According to r2SCAN, a neutral native lanthanum interstitial (La$_{\mathrm{i}}$) in La$_6$CN$_2$O$_3$ [C2/m, #12] (36-atom supercell) has an electronic DOS in a window of about ±0.4 eV centered on the Fermi energy of 0.318 states/eV per atom.
At the HSE06 level, W substituting for Mo in UMoC2 [Pnma] (12.5% W) shows an electronic DOS in a window of about ±0.4 eV centered on the Fermi energy of 0.497 states/eV per atom.
According to PBEsol, Ta substituting for Zr in ZrTiMo2C4 [P-1] (1 in 4) has an electronic DOS in a window of about ±0.4 eV centered on the Fermi energy of 0.320 states/eV per atom.
At the OFR2 level, a substitutional magnesium impurity at the indium site (Mg$_{\mathrm{In}}$) in InAgAu [I4mm, #107] (Mg doping level: 20%) shows an electronic DOS in a window of about ±0.4 eV centered on the Fermi energy of 0.298 states/eV per atom.
According to HSE03, neutral rhodium on the aluminum site (Rh$_{\mathrm{Al}}$) (site 1 of 2) in Al$_2$NiRh [P4/mmm, #123] (24-atom supercell) (remark: doubtful: the average over energy may be far from the value at the Fermi level itself, and can even change the other way) has an electronic DOS in a window of about ±0.4 eV centered on the Fermi energy of 0.386 states/eV per atom.
At the PBEsol level, neutral vanadium on the zinc site (next to 2 Cu, 2 V and 8 Zn) in Zn$_6$CuV [P4/mmm, #123] (32-atom supercell) shows an electronic DOS in a window of about ±0.4 eV centered on the Fermi energy of 0.480 states/eV per atom.
At the BEEF-vdW level, Ru substituting for V in V2GaC [P63/mmc] (1 in 16) shows an electronic DOS in a window of about ±0.4 eV centered on the Fermi energy of 0.605 states/eV per atom.
According to vdW-DF, VTaC2 [C2/m] has an electronic DOS in a window of about ±0.4 eV centered on the Fermi energy of 0.459 states/eV per atom.
According to HSE12s, a neutral copper monovacancy (V$_{\mathrm{Cu}}$) in Cu$_2$Ag$_5$ [C2/m, #12] (35-atom supercell) has an electronic DOS in a window of about ±0.4 eV centered on the Fermi energy of 0.235 states/eV per atom.
At the HSE12s level, neutral cobalt on the iron site (Co$_{\mathrm{Fe}}$) (next to 6 Fe) in AlCoFe$_7$Nb$_3$ [P3m1, #156] (36-atom supercell) (remark: not the ground state) shows an electronic DOS in a window of about ±0.4 eV centered on the Fermi energy of 0.464 states/eV per atom, a spin polarisation in the vicinity of the Fermi level of 14.23 %, a total spin moment per cell of 58.87 μ_B and a largest atomic spin magnetic moment of 3.301 μ_B.
At the optB88-vdW level, FeTi$_2$LaO$_6$ [R3, #146] shows an electronic DOS in a window of about ±0.4 eV centered on the Fermi energy of 0.513 states/eV per atom, a spin polarisation in the vicinity of the Fermi level of -74.04 % and a largest atomic spin magnetic moment of 3.395 μ_B.
According to r2SCAN, a substitutional aluminum impurity at the silicon site (Al$_{\mathrm{Si}}$) (3-fold site) in CoCeSi$_2$ [Cmcm, #63] (site fraction 1/16) (remark: doubtful: two programs disagree under PBEsol) has an electronic DOS in a window of about ±0.4 eV centered on the Fermi energy of 1.227 states/eV per atom.
According to r2SCAN+rVV10, neutral manganese on the zirconium site (Mn$_{\mathrm{Zr}}$) in Mn$_4$NbZr [F$\bar{4}$3m, #216] (24-atom supercell) has an electronic DOS in a window of about ±0.4 eV centered on the Fermi energy of 0.889 states/eV per atom, a spin polarisation in the vicinity of the Fermi level of 26.75 %, a total spin moment per cell of 25.5 μ_B and a largest atomic spin magnetic moment of 3.562 μ_B.
According to PBEsol, Mo$_4$W$_5$ [I4/mmm, #139] has an electronic DOS in a window of about ±0.4 eV centered on the Fermi energy of 0.551 states/eV per atom.
According to HSE06, a substitutional gold impurity at the platinum site (Au$_{\mathrm{Pt}}$) in ZnPt$_2$MgBa [I$\bar{4}$m2, #119] (site fraction 1/10) has an electronic DOS in a window of about ±0.4 eV centered on the Fermi energy of 0.306 states/eV per atom.
According to HSE06+D3(BJ), neutral molybdenum on the tantalum site (Mo$_{\mathrm{Ta}}$) (site 2 of 3) in MoTa$_3$S$_7$Se [R3m, #160] (36-atom supercell) has an electronic DOS in a window of about ±0.4 eV centered on the Fermi energy of 0.403 states/eV per atom.
At the r2SCAN+SOC level, a substitutional zinc impurity at the palladium site (Zn$_{\mathrm{Pd}}$) in AuPdTi$_6$ [Pm$\bar{3}$, #200] (site fraction 1/4) shows an electronic DOS in a window of about ±0.4 eV centered on the Fermi energy of 1.092 states/eV per atom.
According to r2SCAN, a substitutional cadmium impurity at the manganese site (Cd$_{\mathrm{Mn}}$) in GaFeMnCr [F$\bar{4}$3m, #216] (site fraction 1/8) (remark: doubtful) has an electronic DOS in a window of about ±0.4 eV centered on the Fermi energy of 1.058 states/eV per atom, a spin polarisation in the vicinity of the Fermi level of -41.52 %, a total spin moment per cell of 15.01 μ_B and a largest atomic spin magnetic moment of 2.794 μ_B.
According to HSE06, HfZrV4 [F-43m] has an electronic DOS in a window of about ±0.4 eV centered on the Fermi energy of 1.633 states/eV per atom.
At the AM05 level, NbFeB4 [P6/mmm] shows an electronic DOS in a window of about ±0.4 eV centered on the Fermi energy of 0.375 states/eV per atom.
At the vdW-DF3-opt1 level, a neutral native tin interstitial (Sn$_{\mathrm{i}}$) in SnInLaCa [F$\bar{4}$3m, #216] (32-atom supercell) shows an electronic DOS in a window of about ±0.4 eV centered on the Fermi energy of 0.659 states/eV per atom.
According to r2SCAN, S substituting for N in V4CP2N [P-3m1] (1 in 4) has an electronic DOS in a window of about ±0.4 eV centered on the Fermi energy of 0.538 states/eV per atom.
According to PBEsol, a neutral titanium monovacancy (V$_{\mathrm{Ti}}$) (site 1 of 2) in Ti$_2$Zr$_2$HfN$_5$ [I4mm, #107] (50-atom supercell) has an electronic DOS in a window of about ±0.4 eV centered on the Fermi energy of 0.355 states/eV per atom.
According to PBEsol, ZrNbW4Cr2N4 [I4mm] has an electronic DOS in a window of about ±0.4 eV centered on the Fermi energy of 0.351 states/eV per atom and an excess enthalpy over a mechanical mixture of P4mm NbW$_2$CrN$_2$ and P4mm ZrW$_2$CrN$_2$ of -0.908 meV atom⁻¹.